[r²SCAN with HSE06 band edges] Si2ON2 (Cmc21), Hf on Si's site: zero-phonon line for hole capture in charge state -2 = 5.11 eV, relaxation energy for hole capture in charge state -2 = 2.37 eV, FWHM at 300 K of the luminescence from hole capture by a centre of charge -2 = 0.93 eV
[HSE06] alpha-silicon nitride, Au interstitial defect (remark: a lower state may be missing; this method missed its lab check on levels): zero-phonon line for hole capture in charge state 0 = 3.63 eV, relaxation energy for hole capture in charge state 0 = 0.88 eV, average phonon energy for hole capture in charge state 0 = 75 meV, HR factor S, lower limit (h⁺ capture, charge state 0) = 11.7, classical NMP hole-capture barrier (initial charge state 0) = 2.15 eV, free-to-bound emission peak (radiative hole capture, initial q = 0) = 2.75 eV